Calculated properties

At the r2SCAN level, neutral Vac_Hf (15-fold site) in Hf3GaN (hafnium gallium nitride) [Cmcm] (30-atom cell) shows a density of states within about 0.4 eV of the Fermi energy of 0.454 states/eV per atom. According to HSE06, a (110) thin film of intermetallic AuZn2Ga (about 7 Å thick) has a calculated energy band gap of 0.00 eV. At the PET-OMat-S (machine-learned potential) level, intermetallic Ta3Fe3Co5Sn [Cm] shows a polycrystalline transverse sound velocity of 2.539 km/s and a Debye characteristic temperature from elastic data of 358.2 K. According to PET-MAD-S 1.6 (machine-learned potential), neutral Cu_Zr in intermetallic Zr3NiCu2Al3 [P31m] (27-atom cell, from the pure elements) has an energy of formation of 2.36 eV. According to HSE06+D3(BJ), Te substituting for Br in WCl3Br [C2/m] (1 in 6) (remark: doubtful) has a net magnetic moment of the simulation cell (spin only) of 1 μB. According to PBEsol, Se_P (site 1 of 2) in Ga3PAsSb [P3m1] (1 in 8) (remark: doubtful) has an energy of substitution of 0.04 eV. At the mBEEF level, a sheet of VPt4S3Se7 [Cm] (2 layers) shows a magnetic moment per atom of 0.07 μ_B/atom. According to PET-OMat-S (machine-learned potential), neutral Vac_Sb (4-fold site) in Sr2Rh4NiSb3 (strontium rhodium nickel antimonide) [P-4m2] (30-atom cell, from the pure elements) has an energy of formation of 2.65 eV. According to HISS, a neutral O vacancy in 2H-AgNiO2 [P63/mmc] (32-atom cell) (remark: doubtful: the cells may differ in a second way, such as a distortion that only some of them made, so their differences needn't come from the stated change) has a maximum atom-resolved spin moment of 1.739 μB. According to HISS, a (110) slab of intermetallic Zr2RuZn [P4/mmm] (9.2 Å film) has a density of states within about 0.2 eV of the Fermi energy of 0.440 states/eV per atom. According to r2SCAN, LuScC3N6 [R3] has a polycrystalline transverse sound velocity of 2.835 km/s and a Debye characteristic temperature from elastic data of 388.6 K. At the PBEsol+DMFT level, neutral Vac_Na (site 2 of 2) in Na2PbMnBr6 (sodium lead manganese bromide) [R3] (30-atom cell) shows a largest paramagnetic-state d-shell local moment at long times of 4.863 μB and a largest instantaneous d-shell magnetic moment of 4.877 μB. At the HSE06 level, a (110) slab of BaSrMgAs2 (barium strontium magnesium arsenide) [Cmc21] (13.1 Å film) shows an electron affinity χ of 1.75 eV. According to HSE06, neutral Vac_Nb (site 1 of 2) in Nb4GeC2Sb [P-6m2] (32-atom cell) has a density of states within about 0.4 eV of the Fermi energy of 0.351 states/eV per atom. At the MACE-MPA-0 (machine-learned potential) level, a (0001) slab of intermetallic VSn2 [P6222] (7.3 Å film) shows a surface energy per unit area of 0.59 J m-2. At the r2SCAN level, Mg2Cu2HfSiO8 [C2/m] shows a volume of 10.6 Å3/atom.